DFT results

- gaseous AlMe(OH2), name: aqua(methyl)aluminium: ωB97M-V without VV10//ωB97X-D3(BJ) total dipole moment 4.05 D
- gaseous Co(NH2NH)(acac), acac: acetylacetonate: ωB97X-D3(BJ) (remark: a ground state's spin is unsure) permanent dipole moment 1.34 D